At the r2SCAN+rVV10 level, spinel In2CdO4 in No. 227 shows a shear modulus of elasticity of 46 GPa and a Young's modulus of elasticity of 126 GPa. At the DFT-r2SCAN level, a (210)-oriented surface of Zn9Cu2Ca in No. 141 shows an E_surf of 1.13 J m-2. At the r2SCAN+rVV10 level, Ag2HgSnSe2S2 in Pc shows a ρ_calc of 6.06 g/cm3, a decomposition energy (negative if stable) of 25 meV per atom and an E_coh of 3.02 eV/atom. According to DFT-r2SCAN, ZrTaSb in Pnma has a formation energy of -0.50 eV/atom.